Simulation summary

LDA gives the ZnIn$_{8}$(110) surface in I4/mmm (14.0 Å film) a work function of 4.20 eV.